amorphous InGaZnO₄ with a low mass density of 5.53 g cm⁻³, Ga atom (bonded to 4 O at 1.81 to 1.87 Å), pristine, quenched model 3
functional: LAK on r²SCAN geometries
remark: such values missed their lab check; a learned potential made the glass
quadrupole coupling C_Q of ⁷¹Ga: 17.3 MHz